1. Ga4NAs2Sb (space group R3m, rhombohedral): MACE-MPA-0 (machine-learned potential) atomic volume 22.0 Å^3/atom
2. YNi2TaO6 (space group R3, rhombohedral), lattice fixed to that of ScNi2TaO6: r2SCAN meta-GGA Voigt–Reuss–Hill shear modulus 67.83 GPa, isotropic Young's modulus in the Voigt–Reuss–Hill (VRH) scheme 183.6 GPa, elastic tensor component C11 312.7 GPa, elastic tensor component C12 189.1 GPa, elastic tensor component C13 160.5 GPa
3. In2Ge2Te7 (space group C2/m, monoclinic): MACE-MPA-0 (machine-learned potential) bulk modulus 20 GPa
4. Cs5CoSeO2 (space group P4/mmm, tetragonal): LDA+U magnetic moment 0.22 μ_B/atom
5. RbNaMnH6 (space group F-43m, cubic): WC (remark: doubtful) mh* (harmonic average over directions) 1.779 mₑ
6. MoSTe (space group P63mc): rev-vdW-DF2 elastic tensor component C33 60.69 GPa, elastic tensor component C44 21.29 GPa, ν_VRH 0.206
7. YCuF6 (space group R-3, rhombohedral): HLE17 magnetic moment 0.25 μ_B/atom
8. GaAl6Sb4As3 (space group R3m, rhombohedral): PET-MAD-S 1.6 (machine-learned potential) minimum optical phonon frequency ω_min at the Γ point (imaginary modes negative) 31.50 1/cm
9. BeCl2 (space group Ibam), on the lattice of BeBr2: r2SCAN meta-GGA theoretical Eg^dir 7.112 eV
10. WMoPd4 (space group P4/mmm): PET-OMat-S (machine-learned potential) atomic volume 15.3 Å^3/atom
11. Ga3AlBSb5 (space group R3m): PET-OMat-S (machine-learned potential) (remark: without LO-TO splitting) maximum zone-center phonon frequency (no LO-TO splitting) 511 1/cm
12. RbLi2BrCl2 (space group Immm, orthorhombic), uniaxially strained by -1.6% along [010]: DFT (PBEsol) theoretical E_gap 4.87 eV
13. FePtAl (space group P63/mmc): BEEF-vdW magnetic moment 0.91 μ_B/atom
14. H6VO3F3 (space group R3m): DFT (PBEsol) (remark: doubtful: the gap is so narrow that the bands may be inverted) me* 7.54 mₑ
15. Mo8Pd (space group I4/mmm): HSE06 hybrid DFT mean density of states in a window of roughly ±0.2 eV centred on EF 0.689 states/eV per atom
16. Ta2V2CrRh (space group Cm, monoclinic): PET-OMat-S (machine-learned potential) ΔEf -0.15 eV atom⁻¹